According to rev-vdW-DF2, Hf(CpH) adsorbed on Hf/N-terminated HfN(100) (remark: some starts fell apart, so it may be short-lived) has a shortest bond from adsorbate Hf to surface N of 2.16 Å, a shortest bond from adsorbate Hf to surface Hf of 3.04 Å, a shortest bond from adsorbate C to surface Hf of 2.53 Å, a longest Hf-C bond length within the adsorbate of 2.67 Å and a longest C-C bond length within the adsorbate of 1.55 Å.